Simulation summary

- K2Sc2Bi2Se (space group I4/mmm): r2SCAN+rVV10 volume 33 Å³ per atom
- MnNaP (space group P4/nmm): r²SCAN 3d-projected electron count per Mn site in the occupied bands 5.6, band center ε_3d − E_VBM of occupied Mn states -2.93 eV, 3p-projected electron count per P site in the occupied bands 4.5, band center ε_3p − E_VBM of occupied P states -2.84 eV
- CuMn₄PaS₈ (space group R3m): HSE computed VBM–CBM gap 0.0 eV
- N₁₂P₆Pb₄S (space group I4̄3m): r²SCAN Pugh's ratio B/G 2.44, longitudinal speed of sound 6.44 km s⁻¹, shear-wave speed cs 3.31 km s⁻¹, average sound velocity 3.71 km s⁻¹, Debye temperature 446 K, minimum lattice thermal conductivity κ_min 1.2 W m-1 K-1
- Y3Rh2In4 (space group P-6): r²SCAN L* (CIELAB colour) 77, colour parameter a* -1, CIELAB yellow-blue coordinate b* 3, metric chroma C*ab 3
- BaLaSn₃ (space group Cmcm): r²SCAN 5s-projected electron count per Sn site in the occupied bands 1.5, tin 5s band centre (filled states only, Fermi level at zero) -7.39 eV, 5p-projected electron count per Sn site in the occupied bands 3.0, tin 5p band centre (filled states only, Fermi level at zero) -2.34 eV
- Gd3U2O10 (space group Cm): r2SCAN+U magnitude of the spin contribution to the gadolinium magnetic moment in the presence of SOC 6.84 Bohr magnetons, spin contribution to the total magnetic moment with SOC 6.05 μB per formula unit
- InKS₂ (space group R3̄m): r²SCAN compression modulus 50 GPa
- F₆MoSc (space group Fm3̄m): r2SCAN+U energy separation to the next valence band of the same spin 0.04 eV
- Ga₅MnSc₆ (space group Immm): r²SCAN first-neighbor distance r(Sc–Ga) 2.81 Å, first-neighbor distance r(Sc–Mn) 2.91 Å
- BiO₃Sc (space group C2/c): r²SCAN mean atoms-in-molecules (AIM) charge on Bi 1.88 e, mean atoms-in-molecules (AIM) charge on Sc 2.11 e, mean atoms-in-molecules (AIM) charge on O -1.33 e
- MnO₈Sn₂Sr₂ (space group C2/m): r2SCAN+U electron DOS effective mass 6.0 m_0, conduction band effective density of states Nc at room temperature 3.7e+20 per cm³, E(next same-spin CB) − E(lowest CB) 0.17 eV, effective mass of holes 3.7 m_0, hole DOS mass mdh 5.9 m_0, Nv at room temperature 3.6e+20 per cm³
- Cu8AgAl4 (space group Pmm2): r²SCAN imaginary part of the interband dielectric function at 0.5 eV 106, imaginary part of the interband dielectric function at 0.75 eV 65, imaginary part of the interband dielectric function at 1 eV 39, imaginary part of the interband dielectric function at 1.25 eV 30, imaginary part of the interband dielectric function at 1.5 eV 29, imaginary part of the interband dielectric function at 2 eV 18
- BaFe₂P₂ (space group I4/mmm): r²SCAN solar absorptance αs (opaque) 56 %, visible light transmission (VLT) through a 10 nm film 26 %, mean interband ε″ (800–2500 nm) 12
- Co₂Fe₇Hf₃ (space group R3̄m): r²SCAN first-neighbor distance r(Fe–Co) 2.43 Å, Fe–Fe nearest-neighbor distance 2.43 Å, first-neighbor distance r(Hf–Fe) 2.82 Å, first-neighbor distance r(Hf–Co) 2.83 Å
- MoPt₂V (space group P4/mmm): r²SCAN saturation magnetization 0.084 T, spin polarization P at the Fermi energy -5 %